Simulation summary

crystal & case & functional & largest spin moment on one atom [μB] \\
\hline
TiGaCl$_{6}$ & free-standing 2D crystal & PBE & 0.658 \\